Task: estimate the r2SCAN+rVV10 result for BaSrSnSe$_{4}$ [Ama2, orthorhombic] (remark: has imaginary modes; without LO-TO splitting).
Answer: highest optical phonon frequency at Γ 247 cm⁻¹

Q: What does r2SCAN+rVV10 give for vacancy-ordered double perovskite Cs2TeBr6 [Fm-3m] (remark: without LO-TO splitting)?
A: The highest optical phonon frequency at Γ is 190 cm⁻¹.

Task: estimate the r2SCAN meta-GGA result for α-lithium orthoborate (remark: without LO-TO splitting).
Answer: highest optical phonon frequency at Γ 1386 cm⁻¹

Q: What does r2SCAN meta-GGA give for Zr$_{2}$FePdBi$_{2}$ [I$\bar{4}$2d, tetragonal] (remark: without LO-TO splitting)?
A: The highest optical phonon frequency at Γ is 234 cm⁻¹.

Q: What does r2SCAN meta-GGA give for Ba7Cl2F12 [P-6] (remark: without LO-TO splitting)?
A: The highest optical phonon frequency at Γ is 340 cm⁻¹.

Task: estimate the r2SCAN+U result for NiTaO4 [P2/c] (remark: without LO-TO splitting).
Answer: highest optical phonon frequency at Γ 785 cm⁻¹

Q: What does r2SCAN meta-GGA give for RhVO$_{4}$ (rhodium vanadate) [Cmcm, orthorhombic] (remark: without LO-TO splitting)?
A: The highest optical phonon frequency at Γ is 943 cm⁻¹.

Task: estimate the r2SCAN meta-GGA result for Nb$_{3}$Si$_{2}$ [P4/mbm, tetragonal] (remark: without LO-TO splitting).
Answer: highest optical phonon frequency at Γ 472 cm⁻¹

Q: What does r2SCAN+rVV10 give for LaScSb [I4/mmm, tetragonal] (remark: without LO-TO splitting)?
A: The highest optical phonon frequency at Γ is 229 cm⁻¹.

Q: What does r2SCAN+rVV10 give for Hg$_{3}$SeS$_{2}$ [Cc, monoclinic] (remark: without LO-TO splitting)?
A: The highest optical phonon frequency at Γ is 279 cm⁻¹.

Task: estimate the r2SCAN meta-GGA result for CaLa$_{2}$B$_{10}$O$_{19}$ (lanthanum calcium borate) [C2, monoclinic] (remark: without LO-TO splitting).
Answer: highest optical phonon frequency at Γ 1449 cm⁻¹

Q: What does r2SCAN meta-GGA give for In$_{2}$IrO$_{6}$ [Pnnm, orthorhombic] (remark: without LO-TO splitting)?
A: The highest optical phonon frequency at Γ is 734 cm⁻¹.

Q: What does r2SCAN meta-GGA give for Sr$_{3}$LaRhO$_{6}$ [R$\bar{3}$c, rhombohedral] (remark: without LO-TO splitting)?
A: The highest optical phonon frequency at Γ is 545 cm⁻¹.

Q: What does r2SCAN meta-GGA give for CuBF$_{4}$ (copper(I) tetrafluoroborate) [P2$_{1}$/c, monoclinic] (remark: without LO-TO splitting)?
A: The highest optical phonon frequency at Γ is 1146 cm⁻¹.

Task: estimate the r2SCAN+rVV10 result for PuO2(SeO3) [P21/m] (remark: has imaginary modes; without LO-TO splitting).
Answer: highest optical phonon frequency at Γ 972 cm⁻¹

Q: What does r2SCAN+U give for Fe$_{5}$O$_{4}$F$_{8}$ [Cmmm, orthorhombic] (remark: without LO-TO splitting)?
A: The highest optical phonon frequency at Γ is 723 cm⁻¹.